Simulation summary

Crystal; Symmetry; Theory; Lattice constant a [Å]; Lattice constant c [Å]; Density [g/cm³]; Mean distance to the nearest neighbour [Å]
As2Ga6InP5; R3m; r²SCAN; 3.937; 67.88; 4.581; 2.391